Calculated properties

the gas-phase abstraction MoH2(EtCp)2 + CH3 → MoH(EtCp)2 + CH4 by PBE0-D3(BJ)//ωB97X-D3(BJ) (remark: the same calculation in ωB97M-V missed its lab check on activation energies) → enthalpic barrier at 298 K from infinitely separated reactants along the doublet reaction path -2.6 kJ/mol
gas-phase reaction of PtCl2(CO) with H2S giving the oxidative-addition product PtH(SH)Cl2(CO) by CCSD(T)//ωB97X-D3(BJ) (remark: the same calculation in ωB97M-V missed its lab check on activation energies; the saddle lies below the product; its basis overbinds saddles with such heavy atoms, so the barrier is probably too low) → H(TS) − H(separated reactants) at 298 K on the singlet (S = 0) surface -30.2 kJ/mol
vapor-phase conversion of GeCl4 and GeH3 into GeCl3 and GeH3Cl by an abstraction mechanism by ωB97M-V//ωB97X-D3(BJ) (remark: this method missed its lab check on activation energies) → enthalpic barrier at 298 K from infinitely separated reactants along the doublet reaction path 35.0 kJ/mol
vapor-phase HF addition to WOF4 producing W(OH)F5 by PW6B95-D3(BJ)//ωB97X-D3(BJ) (ωB97X-V for some structures) (remark: not checked against measurements) → H(TS) − H(separated reactants) at 298 K on the singlet (S = 0) surface 60.2 kJ/mol
gas-phase addition Mo((CH3)3CN)2Cl2 + SiH4 → MoH(SiH3NC(CH3)3)((CH3)3CN)Cl2 by r²SCAN-D4//ωB97X-D3(BJ) (remark: not checked against measurements) → H(TS) − H(separated reactants) at 298 K on the singlet (S = 0) surface 67.6 kJ/mol
abstraction reaction Al(C2H5)3 + Br → Al(C2H4)(C2H5)2 + HBr in the gas phase by ωB97M-V//ωB97X-D3(BJ) (remark: this method missed its lab check on activation energies; the saddle lies below the separated products) → enthalpic barrier at 298 K from infinitely separated reactants along the doublet reaction path -3.4 kJ/mol
the gas-phase protolysis SnCl2 + CH3C(O)OH → Sn(CH3C(O)O)Cl + HCl by PBE0-D3(BJ)//ωB97X-D3(BJ) (remark: the same calculation in ωB97M-V missed its lab check on activation energies; the saddle lies below the separated products) → H(TS) − H(separated reactants) at 298 K on the singlet (S = 0) surface -1.6 kJ/mol
gas-phase reaction MoCp2 + C6H5OH → MoH(OC6H5)Cp2, second reactant: a molecular model of a phenolic hydroxyl; surface modeled: an oxidised carbon mask, or a resist by r²SCAN-D4//ωB97X-D3(BJ) (remark: not checked against measurements) → activation enthalpy ΔH‡ at 298 K for the triplet pathway from isolated reactants 52.8 kJ/mol
reaction of MoClF3 with HF to form MoF4 and HCl in the gas phase by r²SCAN-D4//ωB97X-D3(BJ) (remark: the same calculation in ωB97M-V missed its lab check on activation energies) → activation enthalpy ΔH‡ at 298 K for the triplet pathway from isolated reactants 21.4 kJ/mol
gas-phase reaction of CrO2Cl2 with (CH3)2NNH2 giving CrO2(CH3N(CH3)NH)Cl and HCl by r²SCAN-D4//ωB97X-D3(BJ) (remark: the same calculation in ωB97M-V missed its lab check on activation energies; part of the path wasn't followed, so the barrier may be higher) → H(TS) − H(separated reactants) at 298 K on the singlet (S = 0) surface 8.8 kJ/mol
vapor-phase conversion of ZrCl4 and GeH3 into ZrCl3 and GeH3Cl by an abstraction mechanism by PBE0-D3(BJ)//ωB97X-D3(BJ) (remark: the same calculation in ωB97M-V missed its lab check on activation energies; the saddle lies below the separated products) → enthalpic barrier at 298 K from infinitely separated reactants along the doublet reaction path 38.3 kJ/mol
reaction of Nb(NH2)2Cl3 with NH3 to form Nb(NH2)3Cl2 and HCl in the gas phase by PW6B95-D3(BJ)//ωB97X-D3(BJ) (remark: the same calculation in ωB97M-V missed its lab check on activation energies; the saddle lies below the separated products) → H(TS) − H(separated reactants) at 298 K on the singlet (S = 0) surface 35.0 kJ/mol
the gas-phase protolysis Mo(NH2)F5 + NH3 → Mo(NH2)2F4 + HF by r²SCAN-D4//ωB97X-D3(BJ) (remark: the same calculation in ωB97M-V missed its lab check on activation energies; the saddle lies below the separated products) → H(TS) − H(separated reactants) at 298 K on the singlet (S = 0) surface 35.4 kJ/mol
reaction of TaH2I3 with H2 to form TaH3I2 and HI in the gas phase by PW6B95-D3(BJ)//ωB97X-D3(BJ) (remark: the same calculation in ωB97M-V missed its lab check on activation energies; the saddle lies below the separated products) → H(TS) − H(separated reactants) at 298 K on the singlet (S = 0) surface 138.6 kJ/mol
the gas-phase ligand exchange HfH2(CH3O)2 + SiH4 → HfH3(CH3O) + SiH3OCH3 by r²SCAN-D4//ωB97X-D3(BJ) (remark: not checked against measurements; the saddle lies below the separated products) → H(TS) − H(separated reactants) at 298 K on the singlet (S = 0) surface 51.8 kJ/mol
gas-phase protolysis TiCpCl2F + HF → TiCpClF2 + HCl by PBE0-D3(BJ)//ωB97X-D3(BJ) (remark: the same calculation in ωB97M-V missed its lab check on activation energies) → H(TS) − H(separated reactants) at 298 K on the singlet (S = 0) surface 23.5 kJ/mol